LaTiGe (P4/nmm) was studied in r²SCAN+SOC, where its computed energy gap equals 0.0 eV.
Within PBEsol, chalcopyrite zinc silicon phosphide (I$\bar{4}$2d) is found to have a computed energy gap of 1.2 eV. When it is measured, the band gap is 2.07 eV (chalcopyrite, pseudodirect).
NbTaCo3Ir (R3m) was studied in BEEF-vdW, where its computed energy gap equals 0.0 eV.
Within PBEsol, La$_{2}$Ni$_{2}$Au (Cmmm) is found to have a computed energy gap of 0.0 eV.
ordered Cr$_{2}$As$_{0.5}$P$_{0.5}$ (P4/nmm) (2/2 SL) was studied in PBEsol (remark: not the ground state), where its computed energy gap equals 0.0 eV.
Within HISS+SOC, a freestanding sheet of Co$_{2}$AsTe$_{2}$ (bilayer, one layer rotated by 180°, Te directly above Co) is found to have a computed energy gap of 0.0 eV.
MgMnSe$_{2}$ (P4/mmm) (3/3 SL) was studied in HSE06 (remark: not the ground state), where its computed energy gap equals 1.2 eV.
CrMnO$_{4}$ (Cmcm) was studied in HSE06 (remark: not the ground state), where its computed energy gap equals 0.5 eV.
Within HSE06, HfTi$_{6}$In (P$\bar{6}$m2) is found to have a computed energy gap of 0.0 eV.
Within HSE06, YScN$_{2}$ (P4/mmm) (3/3 SL) is found to have a computed energy gap of 1.0 eV.
Within DD-RSH-CAM, 3C-SiC (F-43m) is found to have a computed energy gap of 2.5 eV. Experiment gives it a band gap of 2.2 eV (β (cubic, diamond-type)).
NbWS$_{4}$ (R$\bar{3}$m) (2/2 SL) was studied in rev-vdW-DF2, where its computed energy gap equals 0.0 eV.
Zr2Si (I4/mcm) was studied in HSE06, where its computed energy gap equals 0.0 eV. Measurements on Zr2Si (I4/mcm) find a band gap of 0 eV (tetragonal, metallic, no gap).
Within r2SCAN, Ga3AsSb2 (F222) is found to have a computed energy gap of 0.0 eV.
Within PBEsol, MnVFeSi (I$\bar{4}$m2) (3/3 SL) (remark: doubtful) is found to have a computed energy gap of 0.0 eV.
Within HSE06, Sr$_{2}$Pd$_{4}$ZnGe$_{3}$ (P$\bar{4}$m2) is found to have a computed energy gap of 0.0 eV.
MnCoZn$_{2}$ (P4/mmm) was studied in LDA, where its computed energy gap equals 0.0 eV.
Within LDA (VWN), Eu$_{2}$Li$_{2}$Te$_{2}$HF (P$\bar{4}$m2) (1/1 SL) is found to have a computed energy gap of 0.2 eV.
Within mTASK, a freestanding sheet of MnSeTe (parallel-stacked bilayer, Se on top of Mn) is found to have a computed energy gap of 0.0 eV.
MgAgP (P4/nmm) was studied in WC, where its computed energy gap equals 0.0 eV.
A freestanding sheet of Pb$_{2}$Bi$_{2}$S$_{5}$ (bilayer, parallel stacking, S above subsurface S) was studied in sX-LDA, where its computed energy gap equals 1.0 eV.
IrRuO4 (P21) (2 + 2 superlattice) was studied in MS-PBEl, where its computed energy gap equals 0.0 eV.
Within HSE06, PtPdNiAl (Pmmm) is found to have a computed energy gap of 0.0 eV.
CaMgNbN$_{3}$ (C2) was studied in MS-B86bl, where its computed energy gap equals 1.5 eV.
Within mBEEF, TaVCo$_{2}$Ni$_{2}$Si$_{6}$ (Pm) (1/1 SL) (remark: doubtful: the gap is so narrow that the bands may be crossed or inverted) is found to have a computed energy gap of 0.1 eV.
Within PBEsol+SOC, LaOH (F$\bar{4}$3m) is found to have a computed energy gap of 3.4 eV.
Pd$_{2}$In$_{3}$ (P$\bar{3}$m1) was studied in EV93, where its computed energy gap equals 0.0 eV.
Fe$_{3}$Pt$_{4}$Ni (I4/mmm) was studied in HSE06, where its computed energy gap equals 0.0 eV.
RaN$_{2}$ (C2/c) was studied in mBEEF, where its computed energy gap equals 0.0 eV.
rubidium fluoride (Cmcm) was studied in PBE0, where its computed energy gap equals 8.8 eV. When RbF (Fm-3m) is measured, the band gap is 10.4 eV.
SnS2 (I-42d) was studied in DD-RSH-CAM, where its computed energy gap equals 3.7 eV. Measurements on SnS2 (berndtite, P-3m1) find a band gap of 2.1 eV.
Sc$_{6}$In$_{2}$CN (P4/mmm) (1/1 SL) was studied in SCAN, where its computed energy gap equals 0.0 eV.